r2SCAN on HSE06 geometries run on monoclinic HfO₂, Ti incorporated on the Hf sublattice complexed with S incorporated on the O sublattice, charge -1, spin 1/2, on the O site with 3 Hf at a mean 2.08 Å, about C1 symmetry, nucleus: O with 1 Ti at 2.02 Å and 3 Hf at 2.10 to 2.20 Å, 2.02 Å from the atom with the most spin (remark: in a test radical the isotropic part was over 25% off the all-electron value) finished: isotropic hyperfine parameter a for ¹⁷O = -0.40 MHz, A_dip(¹⁷O) (A∥ = A_iso + 2A_dip) = -2.59 MHz
r2SCAN with a full core hole run on amorphous In-Ga-Zn-O (In:Ga:Zn = 3:2:1), O atom (of a hydroxyl; neighbours Ga at 1.93 Å (which has 4 O), In at 2.33 Å (6 O), In at 2.60 Å (6 O); H at 0.973 Å; 0.97 Å from the defect) at interstitial H (charge +1; as a hydroxyl; nearest metals Ga at 2.4 Å, Zn at 2.7 Å, In at 2.7 Å, Ga at 2.8 Å and In at 3.2 Å) (remark: such values missed their lab check; a learned potential made the glass) finished: ΔE_onset (O K-edge XAS, relative to the same atom without the defect) = 2.01 eV, O K-edge XANES centroid shift (same atom, with defect minus without) = 0.76 eV
r2SCAN-D4//ωB97X-D3(BJ) run on gas-phase ligand exchange between MoO₂Br₂ and TiCl₄ to form MoO₂BrCl and TiBrCl₃ (remark: not checked against measurements) finished: H(products) − H(reactants) at 298 K = 3.7 kJ mol⁻¹
r2SCAN+rVV10 run on layered hexagonal AlN with its layers held flat and P on 8.33% of the anion sites, no applied stress or strain, modeled with an Al₄₈P₄N₄₄ cell finished: cell volume normalized per cation site = 20.92 Å³, c-to-a ratio = 1.303
rev-vdW-DF2 run on adsorbed SiH₂I₂ → adsorbed SiH₂I + adsorbed I on Co/Si-terminated CoSi(100) bearing 1.3 iPr-amd ligands per nm², 1.56 nm² cell, iPr-amd: N,N'-diisopropylacetamidinate (remark: this method missed its lab check on clean surfaces' barriers; the clean surface's cell may differ in width) finished: ΔΔE_TS (covered − clean, each vs. gas phase) = 0.92 eV
detailed balance with unit sticking on rev-vdW-DF2 run on SiF₄ on Si-terminated HfSi(210) (b < c < a setting) (remark: this method missed its lab check on binding energies) finished: log10 of the thermal desorption rate constant k_des in s⁻¹ at 200 °C = 11.7, log10 of the thermal desorption rate constant k_des in s⁻¹ at 300 °C = 12.2, log10 of the thermal desorption rate constant k_des in s⁻¹ at 400 °C = 12.5
TASK run on interstitial Ga near the a-SiO₂/a-InGaZnO₄ interface (model 2), 0.5 Å into the amorphous InGaZnO4 from interface 2, bonded to 5 O at charge +3, bonded to 1 In + 3 O at charge +1 (remark: one site in one model; one charge is only metastable; the glass itself may hold the carrier; includes a wider rearrangement of the stack; the defect moves or rebonds away from this site; not converged with the cell's size; its depth differs with its charge; the same calculation in HSE06 missed its lab check) finished: Fermi level above the amorphous InGaZnO₄ VBM at which charge states +3 and +2 have equal formation energy = 2.86 eV
r2SCAN on HSE06 geometries run on w-AlN, O incorporated on the N sublattice complexed with Mg incorporated on the Al sublattice, charge +1, spin 1/2, about Cs symmetry, nucleus: Al with 4 N at 1.87 to 1.91 Å, 1.91 Å from the atom with the most spin (remark: the isotropic part lacks core polarization) finished: ²⁷Al isotropic hyperfine coupling constant = -21.1 MHz, ²⁷Al anisotropic hyperfine constant b (A∥ = a + 2b) = 1.01 MHz